Computed values

The reaction Zn-O + H2 → Zn-H + H-O of one molecule with one Zn-O bond in InGaZnO4 in the amorphous state (at one 1.97 Å bond picked for a low transition state, with the attacked Zn bonded to 4 O, and the leaving O to 2 Zn and 2 In at angles of 84°, 113° and 166° to the bond, at the transition state) was studied in r²SCAN+rVV10 (remark: a learned potential made the glass; reducing the cations instead may be far more favourable), where its imaginary frequency ωi of the unstable mode in an otherwise rigid glass equals 529 cm⁻¹, its Zn···O separation of the attacked centre and the leaving atom equals 2.75 Å, its distance between the attacked Zn and the attacking H of the molecule equals 1.87 Å, its d(H_attacking–H_transferred) equals 0.88 Å and its distance of the transferred hydrogen atom from the leaving oxygen atom equals 1.39 Å. An O atom (bonded to 2 Ga and 1 Zn; 3.26 Å from the defect) at interstitial H (charge +1; as a hydroxyl; nearest metals Ga at 2.4 Å, In at 2.7 Å, Ga at 3.0 Å, Zn at 3.1 Å and Ga at 3.4 Å) in In-Ga-Zn oxide (amorphous, 1:4:1 metal atomic ratio) was studied in r²SCAN (remark: such values missed their lab check; a learned potential made the glass), where its ¹⁷O quadrupole coupling C_Q (eQV_zz/h) equals 4.76 MHz and its quadrupolar asymmetry parameter ηQ equals 0.41. Within r²SCAN, an O atom (bonded to 2 In and 1 Ga; 2.51 Å from the defect) at interstitial H (charge -1; as H on metal; nearest metals In at 1.8 Å, In at 2.6 Å, In at 2.9 Å, In at 3.0 Å and In at 3.1 Å) in In-Ga-Zn oxide (amorphous, 10:1:1 metal atomic ratio) (remark: such values missed their lab check; a learned potential made the glass; the structure isn't a minimum in HSE06; usually not the lowest form at this charge) is found to have a ¹⁷O quadrupole coupling C_Q (eQV_zz/h) of 5.52 MHz and a quadrupolar asymmetry parameter ηQ of 0.32. an extra Ir atom in amorphous SrTiO3 (charge 0, mean over cells' lowest sites) was studied in r²SCAN (remark: this method missed its lab check; a learned potential made the glass), where its nearest-neighbor distance of Ir equals 1.94 Å. The reaction Ga(C2H5)3(g) → Ga(C2H5)2* + C2H5* (dissociative adsorption) at two atoms of one trimer (bare As and bare As) on InAs(111)B-2×2 free of foreign adsorbates (1.92 nm² slab cell) was studied in transition-state theory on rev-vdW-DF2//r²SCAN+rVV10 (remark: r2SCAN+rVV10 missed its lab check on barriers), where its common logarithm of the rate constant in s⁻¹ for the adsorbed reactant to cross the barrier at 400 °C equals 2.6, its common logarithm of the rate constant in s⁻¹ for the adsorbed reactant to cross the barrier at 550 °C equals 4.3 and its common logarithm of the rate constant in s⁻¹ for the adsorbed reactant to cross the barrier at 700 °C equals 5.6. An O atom (bonded to 2 Ga and 1 Zn; to 1 Ga and 2 Zn without the defect; 2.57 Å from the defect) at an O vacancy (charge +2; the missing O was bonded to 3 Ga; nearest metals Ga at 1.9 Å, Ga at 2.6 Å, Ga at 2.8 Å, Ga at 3.0 Å and Ga at 3.0 Å) in Ga-Zn-O in the amorphous phase (Ga:Zn at. ratio 5:1) was studied in r²SCAN (remark: such values missed their lab check; a learned potential made the glass; includes a lasting rearrangement of the glass), where its ¹⁷O quadrupole coupling C_Q (eQV_zz/h) equals 5.96 MHz and its quadrupolar asymmetry parameter ηQ equals 0.58. Within r²SCAN+rVV10, an unsupported (101) nanosheet comprising 8 cationic layers of orthorhombic Pca21-Hf0.5Zr0.5O2 (peroxo species formed by adding 3 O to each surface of a 37 Å² cell, c-axis polarization, Hf and Zr occupying alternate cation planes) (remark: not checked against measurements) is found to have a mean cation q_Bader (cation layer 7 from the +P face) of 2.65 e and a mean cation q_Bader (cation layer 8 from the +P face) of 2.63 e. La on Al's site next to interstitial O in alpha-Al2O3 in R-3c (charge -1, spin 1/2, about C1 symmetry) was studied in DD-PBE0 on HSE06 geometries (remark: this charge is never the stable one), where its net spin magnetization summed over all Al sites equals -0.03 electrons, its net spin magnetization summed over all La sites equals 0.00 electrons and its net spin magnetization summed over all O sites equals 1.02 electrons.